Formula	Case	Method	Remark	Result
wurtzite-structure Zn₀.₆₇Mg₀.₃₃O with 12.5% cation-site occupancy by scandium and 6.25% charge-compensating metal-site vacancies	stress-free, one quasi-random Zn23Mg16Sc6O48 cell, single domain	r2SCAN+rVV10	this method missed its lab check; functionals disagree widely	piezoelectric constant d33,f of a clamped film (along c) 43.50 pm/V
polar orthorhombic (Pca21) HfO2 with Ba on 6.25% of the cation sites and compensating vacancies on 3.12% of the O sites	(111) film at +2% biaxial strain, one quasi-random Hf30Ba2O62 cell, single domain, axis 1 the long one and 3 along the polarization as counted from fluorite	LDA	not checked against measurements; functionals disagree widely	piezoelectric constant d33,f of a clamped film (along its normal) 0.96 pm/V
polar o-HfO₂ co-doped on the cation sublattice with Si (3.12%) and Ce (3.12%)	stress-free, one quasi-random Hf30SiCeO64 cell, single domain, axis 1 the long one and 3 along the polarization as counted from fluorite	PBEsol	not checked against measurements	piezoelectric constant d33,f of a clamped film (along c) -3.93 pm/V
w-ZnO:Ca with Ca at 25% of cation sites	(0001) film at +2% biaxial strain, one quasi-random Zn36Ca12O48 cell, single domain	r2SCAN	the same calculation in r2SCAN+rVV10 missed its lab check	piezoelectric constant d33,f of a clamped film (along its normal) 15.10 pm/V